DFT results

| Crystal | Symmetry | Case | Functional | Remark | Result |
|---|---|---|---|---|---|
| intermetallic LaGa$_{6}$Al | P4/mmm | uniaxially strained by +3% along [110], zero transverse strain | PET-OMat-S (machine-learned potential) | - | E$_{strain}$ 4.117 meV per atom; σ (uniaxial, tension positive) 2.082 GPa |
| gallium aluminum arsenide Ga$_{3}$Al$_{2}$As$_{5}$ | I$\bar{4}$m2 | uniaxially strained by -1.5% along [100] | GFN1-xTB (tight binding) | - | E$_{strain}$ 1.296 meV per atom; σ (uniaxial, tension positive) -1.223 GPa |
| intermetallic LuAu$_{2}$ | P6/mmm | uniaxially strained by +3.6% along [0001], zero transverse strain | WC | doubtful | E$_{strain}$ 9.770 meV per atom |
| CeNF | R$\bar{3}$m | +5.4% [1$\bar{1}$00]/[0001] shear strain | MACE-MPA-0 (machine-learned potential) | - | E$_{strain}$ 9.105 meV per atom; shear stress 3.737 GPa |
| BaSr2Ti3O9 | P4/mmm | +2% biaxial strain in the (100) plane | MACE-MPA-0 (machine-learned potential) | - | E$_{strain}$ 9.709 meV per atom; ⟨σ$_{∥}$⟩ (tension positive) 5.954 GPa |
| intermetallic RuCu$_{3}$Al$_{8}$ | C222 | +3.6% isotropic strain within the (010) plane | MACE-MPA-0 (machine-learned potential) | - | E$_{strain}$ 21.22 meV per atom; ⟨σ$_{∥}$⟩ (tension positive) 5.742 GPa |
| Sc$_{8}$Te$_{3}$Se$_{9}$ | C2 | (010) in-plane biaxial strain of +4.5%, no out-of-plane cell relaxation | r²SCAN | - | E$_{strain}$ 33.07 meV per atom; ⟨σ$_{∥}$⟩ (tension positive) 4.174 GPa |
| Au5Sn | R32 | -1.5% biaxial strain in the (11-20) plane | PBEsol | doubtful | E$_{strain}$ 3.144 meV per atom |
| AgGaTe2 | I-42d | -0.5% uniaxial strain along [110] | PBEsol | - | E$_{strain}$ 0.134 meV per atom; σ (uniaxial, tension positive) -0.258 GPa |
| ilmenite CdSnO3 | R-3 | +2% uniaxial strain along [11-20] | LDA | - | E$_{strain}$ 2.845 meV per atom; σ (uniaxial, tension positive) 3.640 GPa |
| Zr3Ir2Cu | Cmmm | -3% uniaxial strain along [001] | PET-OMAD-S (machine-learned potential) | - | E$_{strain}$ 2.544 meV per atom; σ (uniaxial, tension positive) -1.184 GPa |
| intermetallic Ta$_{4}$VWMn$_{2}$ | P4/mmm | +1% isotropic strain within the (001) plane | PET-MAD-S 1.6 (machine-learned potential) | - | E$_{strain}$ 4.237 meV per atom; ⟨σ$_{∥}$⟩ (tension positive) 4.399 GPa |